Simulation summary

formula; space group; case; theory; remark; result; experiment
FeSe; P4/nmm, tetragonal; 2D sheet, layer count 4; LDA; doubtful; cleaving energy 0.4 J m-2; -
ordered Ba0.5Sr0.5TiO3; I4mm, tetragonal; nickel incorporated on the titanium sublattice (Ni_Ti), 1 of 6 replaced; HSE06; doubtful; theoretical maximum gap around the Fermi energy 0.991 eV; Ba0.5Sr0.5TiO3 (alloy, Pm-3m): optical gap 3.96 eV (film)